DFT results

bulk Janus 2H-MoSSe, at 1 GPa; r2SCAN+rVV10; calculated min. direct gap: 1.653 eV
ordered In0.25Ga0.25Al0.5N in Cm; HSE; calculated min. direct gap: 2.959 eV
tetragonal lead titanate in P4mm, +2% biaxial strain in the (001) plane, other dimensions held; PBE0; calculated min. direct gap: 4.260 eV
lead(II) oxide (PbO), two-dimensional crystal, -2% biaxial strain in its plane; HSE06@PBE; calculated min. direct gap: 3.702 eV
BiSbSTe2, two-dimensional crystal; HSE; calculated min. direct gap: 1.849 eV
zinc-blende cadmium sulfide in F-43m, +1% uniaxial strain along [001]; GGA-PBEsol; calculated min. direct gap: 0.990 eV; vs expt.: unstrained CdS (sphalerite, F-43m): band gap 2.42 eV (298 K)
Li2TaAsO6 in R-3; r2SCAN+rVV10; calculated min. direct gap: 3.510 eV
cubic rubidium cadmium fluoride, +0.75% shear strain between [001] and [110]; GW (G0W0 from PBE); calculated min. direct gap: 7.764 eV
InAlPSb in Pmm2, -1% uniaxial strain along [001]; GW (G0W0 from LDA); calculated min. direct gap: 0.555 eV
lanthanum yttrium oxide (LaYO3) in P3m1, +1% biaxial strain in the (0001) plane; GW (G0W0 from PBE); calculated min. direct gap: 5.999 eV
cubic lanthanum aluminate, +4.5% biaxial strain in the (111) plane, other dimensions held; HSE; calculated min. direct gap: 4.680 eV; vs expt.: unstrained LaAlO3 (perovskite, R-3c): band gap 5.6 eV
cadmium bromide (CdBr2), two-dimensional crystal, +1.5% biaxial strain in its plane; GGA-PBE; calculated min. direct gap: 3.200 eV